## gas-phase reaction [Sn(OEt)2]2 → 2 Sn(OEt)2
ωB97M(2)//PBE0-D3(BJ) results
remark: not checked against measurements
enthalpy change of dissociation at 298 K: 170.8 kJ/mol

## amorphous In-Ga-Zn oxide (In:Ga:Zn = 3:2:1), Zn atom (bonded to 4 O at 1.89 to 2.05 Å) (the higher in coupling of 2 such), defect-free, quenched sample 2
r²SCAN with semicore states results
remark: such values missed their lab check; a learned potential made the glass
⁶⁷Zn quadrupolar coupling constant C_Q: 21.2 MHz

## reaction iPr-amd* + O* → CH3CH(CH3)NC(CH3)NC(CH3)CH3* + OH* on Cu(111), iPr-amd: N,N'-diisopropylacetamidinate
harmonic transition-state theory on RPBE//rev-vdW-DF2 results
base-10 logarithm of the per-site forward rate constant in s⁻¹ at 200 °C and unit coverages: 4.4
base-10 logarithm of the per-site forward rate constant in s⁻¹ at 300 °C and unit coverages: 5.8
base-10 logarithm of the per-site forward rate constant in s⁻¹ at 400 °C and unit coverages: 6.9
log10 of the backward rate constant in site⁻¹ s⁻¹ at 300 °C and unit coverages: 8.9

## low-density a-InGaZnO4 (ρ = 5.24 g/cm³), In atom (bonded to 4 O; 3.42 Å from the defect) at interstitial H (charge -1; as H on metal; nearest metals In at 1.8 Å, Zn at 2.0 Å, Zn at 2.4 Å, Zn at 2.5 Å and In at 3.2 Å)
r2SCAN results
remark: not checked against measurements; a learned potential made the glass; usually not the lowest form at this charge; without the cell's charged background, about 0.2 eV higher per unit of positive charge; with the core hole its sign may differ
initial-state In 1s core-level shift (CLS) from the mean In binding energy in the defect-free film: -0.18 eV
initial-state In 1s core-level shift (CLS) from the same atom's binding energy in the pristine structure: -0.14 eV

## reactant complex of the gas-phase oxidative addition Ir(acac)(CO) + HCl → IrH(acac)Cl(CO), singlet; acac: acetylacetonate
r²SCAN-D4//ωB97X-D3(BJ) results
remark: not checked against measurements
enthalpy change from the free reactants at 298 K: -100.5 kJ/mol

## (-201) twin grain boundary in monoclinic ZrO2
PBEsol results
remark: from thin grains and few k-points, so it can be tenths of an eV off
topmost occupied level with respect to the bulk VBM: -0.06 eV
lowest unoccupied level minus the bulk CBM: 0.09 eV

## Cu_i in amorphous Zn2SiO4, q = +1, E_F = E_g/2 above the VBM, average of the lowest-energy sites of all cells
PBEsol on r²SCAN geometries results
remark: not checked against measurements; a learned potential made the glass
heat of solution relative to bulk Cu: 0.30 eV
E_sol vs. isolated Cu atom: -3.78 eV

## (La, Nb) co-doped monoclinic Hf0.5Zr0.5O2 (P21/c) with 12.5% La and 12.5% Nb on the cation sites, zero external stress, random alloy modelled by one Hf12Zr12La4Nb4O64 SQS
r²SCAN+rVV10 results
ECN(La): 6.5
average bond distance of La to its bonded neighbors: 2.352 Å
ECN(Hf): 6.5
average bond distance of Hf to its bonded neighbors: 2.130 Å
ECN(Zr): 6.5
average bond distance of Zr to its bonded neighbors: 2.141 Å

## amorphous Ga-Zn mixed oxide with a molar Ga-to-Zn ratio of 1:2, Ga atom (bonded to 4 O; 2.86 Å from the defect) at an O vacancy (charge +2; the missing O was bonded to 1 Ga and 2 Zn; nearest metals Zn at 2.5 Å, Zn at 2.5 Å, Ga at 2.9 Å, Ga at 3.1 Å and Ga at 3.4 Å)
r2SCAN results
remark: such values missed their lab check; a learned potential made the glass; includes a lasting rearrangement of the glass
⁷¹Ga C_Q: -33.3 MHz
quadrupolar asymmetry: 0.50

## amorphous In-Zn mixed oxide with a molar In-to-Zn ratio of 1:5, Zn atom (with a share of the trapped electrons; neighbours O at 1.98, 1.99 and 2.00 Å; nearest metal In at 2.60 Å; 2.25 Å from the defect) at interstitial H (charge -1; as a hydroxyl; nearest metals Zn at 2.3 Å, Zn at 2.3 Å, Zn at 2.6 Å, Zn at 2.7 Å and Zn at 2.9 Å)
r2SCAN results
remark: such values missed their lab check; a learned potential made the glass; it may ionize in a larger cell; metals trap two of the electrons, and in HSE06 such forms are almost never as stable as charge +1
⁶⁷Zn quadrupolar coupling constant C_Q: -7.5 MHz
quadrupolar asymmetry: 0.85

## polar o-ZrO2 with 6.25% of the cations replaced by Al and 1.56% of the O sites left vacant as compensation, (001) film with ε_xx = ε_yy = +1% in the film plane, one Zr30Al2O63 SQS supercell, homogeneous reversal via space group Pbcm, O atoms traversing the cation planes
HSE06 on r²SCAN+rVV10 geometries results
remark: not checked against measurements
ferroelectric switching barrier: 179.8 meV per formula unit

## near-interface Si dangling bond with one Ge and two Si back-bonds under HfO2/SiO2 on Si-strained Si0.75Ge0.25(001), 0.4 Å into the Si0.75Ge0.25 from interface 1, the upper (001) face of Si0.75Ge0.25 against SiO2, total charge 0, reaction: Si-H → H in one of that atom's back bonds
RPBE results
remark: one path at one site in one model; the same calculation in HSE06 missed its lab check
activation barrier in the forward direction: 1.54 eV
backward barrier: 0.29 eV
reaction energy, ΔE: 1.25 eV

## insertion SiH4(g) + SiH2(g) → Si2H6(g)
ωB97M-V//ωB97X-D3(BJ) results
Eckart tunnelling correction κ for the highest-energy TS at 100 °C: 1
Eckart tunnelling correction κ for the highest-energy TS at 200 °C: 1
Eckart tunnelling correction κ for the highest-energy TS at 300 °C: 1
Eckart tunnelling correction κ for the highest-energy TS at 400 °C: 1

## the product complex of the gas-phase ligand exchange Rh(acac)3 + AlH3 → RhH(acac)2 + AlH2(acac), singlet; acac: acetylacetonate
PBE0-D3(BJ)//ωB97X-D3(BJ) results
remark: not checked against measurements
enthalpy change from the free reactants at 298 K: -233.5 kJ/mol

## SiO2/4H-SiC (polar faces), Si atom (bonded to 4 C at 1.84 to 1.87 Å; bonded to the added C; 3.5 Å into the 4H-SiC from the interface at the C face (000-1) of 4H-SiC) at interstitial C (charge +2; 5.3 Å into the 4H-SiC from the interface at the C face (000-1) of 4H-SiC) in a stack
r²SCAN ΔSCF on HSE06 geometries results
remark: atoms' shifts narrowly missed their lab check; one small model of the interface; the frozen core made Si's shifts 12% too large in test molecules
defect-induced shift in the Si 2p binding energy of the same atom: 1.05 eV

## substitutional Hf at a site 4.6 Å below the Ru(10-10) surface
r²SCAN+rVV10 on rescaled rev-vdW-DF2 geometries results
remark: the same calculation in rev-vdW-DF2 missed its lab check on pure metals
E_f(Hf_Ru) with respect to solid Hf and Ru: -0.78 eV

## TiC (Fm-3m), cleavage on the (111) plane, cleavage between adjacent C and Ti planes spaced 1.25 Å apart
r2SCAN results
remark: not checked against measurements; r2SCAN probably overstates the clean faces' magnetism
ideal work of separation to form two surfaces relaxed with (1×1) periodicity: 10.25 J m-2
unrelaxed work of separation (both surfaces combined): 12.36 J m-2
theoretical cohesive strength for rigid-block separation: 80.5 GPa
opening δ at σ_max: 0.69 Å
ideal work of separation per severed bond (no relaxation): 2.09 eV

## gas-phase reaction CH3 → CH2 + H
a collision-limit estimate on ωB97M-V//PBE0-D3(BJ) with Lindemann falloff results
remark: not checked against measurements
lg(k_upper / s⁻¹) at 300 °C, 100 Pa of N2: -30.5

## isolated Nb⁰–Mo⁰ atom pair, collision treated classically, repulsive wall only, lowest state found, as a function of relative translational energy
scalar-relativistic LDA results
remark: not checked against measurements
elastic momentum-transfer cross section Q_m at 100 eV: 4.31 Å²
elastic momentum-transfer cross section Q_m at 300 eV: 2.95 Å²
elastic momentum-transfer cross section Q_m at 1000 eV: 1.72 Å²
elastic momentum-transfer cross section Q_m at 3000 eV: 0.901 Å²

## step in which adsorbed RhH(PF3)4 and adsorbed H react to give adsorbed Rh(PF3)4 and adsorbed H2 on Rh(111)
RPBE//rev-vdW-DF2 results
remark: this method puts whole depositions too far uphill; an adsorbed state has a lower form, perhaps behind a barrier
energy change of the surface reaction, each species adsorbed on its own: -0.66 eV

## migration of one CH3CH(CH2)CH3 group from surface-bound Al(CH3CH(CH2)CH3)3F to surface-bound RuF4 to produce Al(CH3CH(CH2)CH3)2F* and Ru(CH3CH(CH2)CH3)F4* on the Al-terminated RuAl(100) slab
RPBE//rev-vdW-DF2 results
remark: this method puts whole depositions too far uphill
energy change of the surface reaction, each species adsorbed on its own: -0.09 eV

## the gas-phase reaction [V(NHMe)4]2 → 2 V(NHMe)4
a collision-limit estimate on PBE0-D3(BJ) results
remark: not checked against measurements; a ground state's spin is unsure; at the collision or kT/h limit
log10 of an upper bound on the high-pressure rate constant in s⁻¹ at 200 °C: 13.0

## rutile SnO2 (P42/mnm), vacancy-H pair (V_Sn–H_i), charge -2, spin 1/2, about C1 symmetry, nucleus: O with 2 Sn at 2.07 to 2.10 Å, with the most spin
PBEsol on HSE06 geometries results
¹⁷O Fermi contact term: -20.9 MHz
¹⁷O dipolar hyperfine coupling T (A∥ = a_iso + 2T): -92.2 MHz
quadrupolar coupling constant χ of oxygen-17: -7.91 MHz
site spin magnetisation (Voronoi-cell integration): 0.642 electrons

## AlCpI2 adsorbed on Al-terminated Al3Ti(110)
detailed balance with unit sticking on rev-vdW-DF2 results
remark: this method missed its lab check on binding energies; some starts fell apart, so it may be short-lived
log10 of the rate constant for desorption in s⁻¹ at 200 °C: -7.4
log10 of the rate constant for desorption in s⁻¹ at 300 °C: -3.1
log10 of the rate constant for desorption in s⁻¹ at 400 °C: -0.1

## β-Ga2O3 (C2/m), vacancy on the Ga sublattice, charge 0, spin 1/2, on the Ga site with 4 O at a mean 1.84 Å, about C1 symmetry, nucleus: Ga with 4 O at 1.80 to 1.99 Å, 2.76 Å from the atom with the most spin
DD-PBE0 on HSE06 geometries results
remark: this charge is never the stable one; the isotropic part lacks core polarization
⁶⁹Ga isotropic hyperfine coupling: -27.0 MHz
Ga-69 dipolar hyperfine constant A_dip (A∥ = A_iso + 2A_dip): 1.38 MHz

## Si3H8* dissociation to SiH3SiH2SiH2* + H* on Ni-terminated δ-Ni2Si(100) (cell axes ordered b < a < c)
harmonic transition-state theory on rev-vdW-DF2 results
remark: this method missed its lab check on barriers; an adsorbate has partly split; the barrier may be too low, as DFT didn't follow the whole path; it probably has a faster way to split
log10(k_f/s⁻¹) at 200 °C: 13.0
log10(k_f/s⁻¹) at 300 °C: 13.1
log10(k_f/s⁻¹) at 400 °C: 13.1
log10 of the backward rate constant in site⁻¹ s⁻¹ at 300 °C and unit coverages: 7.3

## cleavage of the RhO–Cl bond in gas-phase RhOCl
PBE0-D3(BJ)//ωB97X-D3(BJ) results
remark: not checked against measurements
bond dissociation energy (BDE) at 0 K: 3.27 eV

## the gas-phase reaction CrO2(OtBu)2 → CrO2(OH)(OtBu) + Me2C=CH2
r²SCAN-D4//PBE0-D3(BJ) results
remark: not checked against measurements
reaction enthalpy at 298 K: 86.7 kJ/mol

## the gas-phase dissociative ionization e⁻ + iPrOH → CH3CHOH⁺ + CH3 + 2 e⁻, parent molecule: isopropanol
B2GP-PLYP-D3(BJ)//ωB97X-D3(BJ) results
remark: this method's mean absolute error is over its lab check's limit
thermochemical threshold at 0 K: 10.24 eV

## bare W(110), reaction pyridine → C5H4N* + H* (by C-H scission), 1.13 nm² cell
rev-vdW-DF2//r²SCAN+rVV10 results
remark: r2SCAN+rVV10 missed its lab check on barriers
transition-state energy relative to the adsorbed state: 0.72 eV
transition-state energy relative to the separated reactants: -2.16 eV

## added hydrogen atom in amorphous Ta50N32O18, one cell, most stable site, distances to neighboring Ta atoms 1.93, 2.01 and 2.07 Å, without ZPE correction
PBEsol on rescaled r²SCAN geometries results
remark: not checked against measurements; a learned potential made the glass
solution energy per atom at the most stable site relative to H2 gas: -0.74 eV

## solid Ga2(dmae)2Cl4, molecular crystal in the P21/c structure, primitive cell of 2 formula units
PBE0-D4//rev-vdW-DF2 results
remark: the same calculation in rev-vdW-DF2 missed its lab check on differences between like compounds; melting and decomposition are ignored; this method overstates metal-organics' vapor pressures, on average over tenfold
log10 of the vapor pressure in Pa at 25 °C: -7.0
log10 of the vapor pressure in Pa at 175 °C: 0.8
log10 of the vapor pressure in Pa at 225 °C: 2.4
log10 of the vapor pressure in Pa at 275 °C: 3.6
equilibrium sublimation temperature at p = 1 Torr: 489 K